Calculated properties

the reaction H2* → 2 H* on Ru(10-15) precovered with 2.4 (EtCp) per nm², 1.69 nm² cell; rev-vdW-DF2; d(H–H) at the saddle point for the bond being cleaved: 1.10 angstrom; TS imaginary mode frequency with a frozen slab (absolute value): 632 cm⁻¹; q_Bader(ads) at the TS: -0.15 e; ZPE difference between transition state and initial state: -0.07 eV
Sn(NMe2)4 adsorbed on bare Rh(111), coverage 1.01 per nm², intact; r²SCAN+rVV10 (remark: partly dissociated, with a bond stretched by over 18%; at best metastable, as a reacted form is lower in r2SCAN+rVV10); d_min(Sn_ads-Rh_surf): 2.71 angstrom; d_min(N_ads-Rh_surf): 2.07 angstrom; largest adsorption-induced change in Sn-N bond length: 0.407 angstrom; largest adsorption-induced change in C-H bond length: 0.018 angstrom
gas-phase dissociative ionization e⁻ + TeCl(OMe) → Te(OMe)⁺ + Cl + 2 e⁻; PBE0-D3(BJ)//ωB97X-D3(BJ) (remark: not checked against measurements); thermochemical reaction threshold ΔE(0 K): 11.06 eV
Si4O5N2-on-silicon system with (001) substrate orientation, Si atom (bonded to 1 O at 1.64 Å, 2 N at 1.77 to 1.79 Å and 1 Si at 2.56 Å; 1.4 Å from the defect's centre; 2.0 Å into the amorphous Si4O5N2 from the interface) at an O vacancy (charge 0; 2.7 Å into the amorphous Si4O5N2 from the interface) in a stack; r²SCAN ΔSCF on HSE06 geometries (remark: atoms' shifts narrowly missed their lab check; one small model of the interface; the frozen core made Si's shifts 12% too large in test molecules); Si 2p binding energy shift with respect to the same atom without the defect: -0.48 eV
Sn-alloyed BaTiO3 perovskite with 3 Sn on the Ti sublattice per 8 formula units, Cm (No. 8), one SQS, σij = 0; r²SCAN+rVV10 (remark: not checked against measurements); ECN of Sn: 6; maximum tin offset with respect to its site in the ideal structure: 0.04 angstrom; mean titanium–ligand distance: 1.946 angstrom; shortest nearest-neighbour bond length at Ti sites: 1.851 angstrom; ECN of Ti: 5.1; maximum titanium offset with respect to its site in the ideal structure: 0.19 angstrom
a free-standing (111) film of 8 cation layers cut from monoclinic (P21/c) ZrO2, in-plane lattice relaxed, with areas as cut, bare; r²SCAN+rVV10 (remark: not checked against measurements); mean bond length of surface oxygen with 2 cation neighbours: 2.00 angstrom; mean Bader charge qB of μ_2-O at the surface: -1.26 e; mean bond length of surface oxygen with 3 cation neighbours: 2.15 angstrom; mean Bader charge qB of μ_3-O at the surface: -1.34 e; mean bond length of surface oxygen with 4 cation neighbours: 2.21 angstrom; mean Bader charge qB of μ_4-O at the surface: -1.35 e
single Mo adatom on the W(110) surface alloy with 25 at.% In in the outermost layer; DFT (PBEsol) (remark: not checked against measurements; the added element's arrangement is assumed); adatom migration barrier for hopping in the most favourable direction: 2.253 eV; surface exchange barrier: 2.458 eV
amorphous SiO2 with 4.1 OH groups/nm², Ti atom (bonded to 4 I, and to 2 O of the surface) of intact adsorbed TiI4, adsorbed at an areal density of 0.69/nm²; r²SCAN+rVV10 (remark: one small patch, and a learned potential made the glass; the surface is metastable, as it has a lower form); shortest Ti–I bond length: 2.57 angstrom; distance from Ti to its farthest bonded I neighbor: 2.72 angstrom; shortest adsorbate–surface Ti–O distance: 2.21 angstrom; max. Ti-O bond length (adsorbate-substrate): 2.26 angstrom; vertical distance above the highest heavy atom of the adsorbate-free surface: 0.9 angstrom
gaseous SiCl2Br, name: bromodichlorosilyl radical; ωB97M-V//ωB97X-D3(BJ) (remark: not checked against measurements); vertical ionisation energy (VIE): 8.88 eV; EA_vert: 2.05 eV; electron affinity E(optimized neutral) − E(optimized anion): 3.09 eV; anion vertical electron detachment energy (VEDE): 3.83 eV
aqueous-phase H2O2 oxidation of the SiH(SiH3)F-SiH3 cluster model of Si at its Si-Si bond, extra explicit H2O: 3, etchant: 1 mol/L, reaction type: multistep oxidation; LC-ωPBE-D3(BJ)/SMD//B3LYP-D4 (remark: this method missed its lab check); Gibbs free energy barrier at 25 °C (largest rise from the reactants or any preceding minimum): 88.3 kJ mol⁻¹; lg(k/s⁻¹) per bond from Eyring theory at 25 °C and c(etchant) = 1 mol/L: -2.7
nitrogen at the coincidence-lattice interface of molybdenum (110) with the (0001) face of β-phase Si3N4, one solute atom per 1.05 nm², with Si3N4 strained 3.6% and 1.5% to fit a 15:2 surface-cell match at 19.5° rotation; DFT (PBEsol) (remark: not checked against measurements; an idealized interface, with no sites tried inside the Si3N4); segregation energy at the most stable site, relative to an interstitial site in bulk Mo (negative = favorable segregation): -1.92 eV
the gas-phase dissociation Ga(vinyl)2 → Ga(vinyl) + C2H3; PBE0-D3(BJ)//ωB97X-D3(BJ) (remark: not checked against measurements); bond dissociation energy at 0 K: 1.78 eV
gaseous TiCl4(SMe2), name: tetrachloro(dimethyl sulfide)titanium; ωB97M-V//ωB97X-D3(BJ) (remark: not checked against measurements); vertical ionisation energy (VIE): 9.78 eV; adiabatic IP (cation fragments into a weakly bound complex): 8.71 eV; EA_vert: 2.41 eV
wurtzite ZnS, stress-free; r²SCAN+rVV10 (remark: not checked against measurements); ε⊥^S (static, E ⊥ c): 8.15; c-axis static dielectric constant, strain-clamped: 8.63; ordinary component of the high-frequency dielectric tensor, E ⊥ c: 5.39; high-frequency relative permittivity ε∞ along c: 5.51
gas-phase ligand-exchange reaction TaF5 + SiH2I2 → TaF4I + SiH2FI; ωB97X-D3(BJ); newly formed Ta–I bond distance in product 1: 2.60 angstrom; first-product Mayer bond order for the newly created Ta–I bond: 1.23; partial atomic charge (Hirshfeld) on Ta in product 1: 0.86 e; Si–F internuclear separation for the new bond in the second-listed product: 1.60 angstrom; Mayer bond order (MBO) of the newly formed Si–F bond in the second product: 1.11; Si Hirshfeld charge (product 2): 0.39 e
single gas-phase pair of neutral Be and Sr atoms, lowest-energy state found, with respect to the isolated atoms; scalar-relativistic r²SCAN (remark: not checked against measurements); potential energy of interaction with the atoms 0.8 Å apart: 94.64 eV; potential energy of interaction with the atoms 0.9 Å apart: 63.29 eV; potential energy of interaction with the atoms 1 Å apart: 42.40 eV; potential energy of interaction with the atoms 1.1 Å apart: 28.57 eV; potential energy of interaction with the atoms 1.2 Å apart: 19.54 eV; potential energy of interaction with the atoms 1.3 Å apart: 13.67 eV
aluminum nitride, Os substitutional on Al, ground-state configuration in each charge state; DD-r²SCAN (remark: not checked against measurements); relaxation volume in charge state +1 with the Fermi level at the valence band maximum: 3.7 Å3; relaxation volume in charge state +1 with the Fermi level at the conduction band minimum: 10.7 Å3; slope of defect formation energy vs. (001) biaxial tensile strain, charge state +1, Fermi level at VBM: -56 meV/%; formation energy change per unit tensile strain under [100] uniaxial stress, q = +1, EF at the valence band maximum: -20 meV/%
O vacancy with 2 added H atoms near the amorphous HfO2/amorphous In2O3 interface, within non-crystalline In2O3, 2.4 Å from interface no. 1; HSE06 hybrid DFT (remark: one site in one model; a lower structure may be missing; the passivant doesn't stay bonded at the defect; a nearby site is lower; a lower state of another sort isn't counted; not checked against measurements); Eb (positive = bound) vs. 2 isolated interstitial H atoms 4.9 Å into a-In2O3, EF at the VBM of a-In2O3: -2.19 eV; E_bind (>0 if bound) with respect to 2 separate H_i at 4.9 Å inside a-In2O3, EF at the a-In2O3 mid-gap: -2.19 eV; binding energy relative to 2 separated H interstitials 4.9 Å deep in amorphous In2O3 (positive for binding), with the Fermi level at the a-In2O3 CBM: -2.19 eV
gaseous AlMePh⁻, singlet, anion of: methyl(phenyl)aluminium; ωB97X-D3(BJ); net atomic charge of aluminum in the Hirshfeld scheme: -0.15 e; Hirshfeld fragment charge of the CH3 ligand: -0.37 e; Hirshfeld charge on the phenyl ligand: -0.48 e
InGaZnO4 in a low-density amorphous state at 5.53 g/cm³, O atom (of a hydroxyl; neighbours In at 2.13 Å (which has 5 O), In at 2.16 Å (6 O); H at 0.982 Å; 0.98 Å from the defect) at interstitial H (charge -1; as a hydroxyl; nearest metals Zn at 2.3 Å, In at 2.5 Å, In at 2.6 Å, In at 3.0 Å and Ga at 3.5 Å); r2SCAN meta-GGA (remark: not checked against measurements; a learned potential made the glass; metals trap two of the electrons, and in HSE06 such forms are almost never as stable as charge +1; includes a lasting rearrangement of the glass; without the cell's charged background, about 0.2 eV higher per unit of positive charge; with the core hole its sign may differ); initial-state chemical shift of the O 1s binding energy from its mean in the defect-free film: -0.02 eV; O 1s binding energy shift in the initial-state approximation, relative to the same atom without the defect: 0.24 eV
Cl substituting for Al at the Σ3 (111)[1-10] symmetric tilt grain boundary in CsCl-type NiAl, one solute atom per 0.57 nm²; DFT (PBEsol) (remark: not checked against measurements); Rice-Wang strengthening energy per solute atom (positive = strengthening, negative = embrittling), solute in its most stable site on either fracture surface: -3.91 eV
silicon oxycarbide (amorphous, 9 at% C, 0 at% H, model formula Si42C10O64), one CO molecule, energetically preferred site in one glass model, centered 3.23 Å from the nearest atom of the unperturbed network, closest approach C–O at 3.12 Å, guest at rest; r²SCAN+rVV10 (remark: the glass is a bond-switching model; for the intact gas, which may also react with the glass); overall charge on the molecule by Bader partitioning: -0.01 e; bond length of the molecule: 1.136 angstrom; maximum host-atom displacement: 0.09 angstrom; energy cost of deforming the glass: 0.00 eV
β-Si3N4(0001) with 6.0 NH2 and 6.0 NH per nm², band of the bend of NH bonded to two Si (the lower in wavenumber of 2 such; 2 modes per cell) at the reacting site before the step N-H* + MoCl5 → N-MoCl4* + HCl, 1.5 nm² cell; r²SCAN+rVV10 (remark: not checked against measurements); integrated IR absorption intensity per cell, polarised along the surface normal: 1.4 km/mol
gas-phase dissociative electron attachment e⁻ + GeEt2Cl2 → GeEtCl2 + C2H5⁻; ωB97M-V//ωB97X-D3(BJ) (remark: not checked against measurements); thermochemical reaction threshold ΔE(0 K): 3.45 eV